We ran GGA-PBEsol on HfInSeS in R3m, #160 and found that its density of states within about 0.2 eV of the Fermi energy is 0.420 states/eV per atom, its mean carrier speed at the Fermi energy is 5.112 10⁵ m/s, its direction-averaged Drude plasma frequency is 3.774 eV, its ħω_p,ab is 4.342 eV, its bare c-axis plasma frequency ωp,c is 2.239 eV and its (ρλ)_avg over directions is 20.05 10⁻¹⁶ Ω m². When Cu3Al in I4/mmm, #139 is calculated with r2SCAN+rVV10, the density of states within about 0.2 eV of the Fermi energy is 0.296 states/eV per atom and the mean carrier speed at the Fermi energy is 9.837 10⁵ m/s. When Au4CuIn in P3m1, #156 is calculated with MS1, the density of states within about 0.2 eV of the Fermi energy is 0.269 states/eV per atom. We ran PBEsol+SOC on Ta2Si in I4/mcm and found that its density of states within about 0.2 eV of the Fermi energy is 0.442 states/eV per atom. We ran HSE06 on AuSnBi in F-43m, #216 (remark: doubtful) and found that its density of states within about 0.2 eV of the Fermi energy is 0.336 states/eV per atom. When cubic perovskite BaMoO3 (+0.5% uniaxial deformation along [001]) is calculated with GGA-PBEsol, the density of states within about 0.2 eV of the Fermi energy is 0.367 states/eV per atom, the ΔE vs. the undeformed cell is 0.147 meV atom⁻¹ and the axial stress under uniaxial loading (tensile positive) is 0.928 GPa. We ran r2SCAN+rVV10 on ZrVS3Se in P3m1, #156 (at the lattice parameters of ZrSnS3Se) and found that its density of states within about 0.2 eV of the Fermi energy is 0.341 states/eV per atom, its near-EF spin polarization is 83.52 % and its highest spin moment of any atom is 1.448 Bohr magnetons. We ran HSE06 on Al2SbAs in P4/mmm, #123 (+1.2% uniaxial deformation along [110]) and found that its density of states within about 0.2 eV of the Fermi energy is 0.383 states/eV per atom, its mean carrier speed at the Fermi energy is 7.583 10⁵ m/s, its ΔE vs. the undeformed cell is 1.542 meV atom⁻¹ and its axial stress under uniaxial loading (tensile positive) is 1.711 GPa.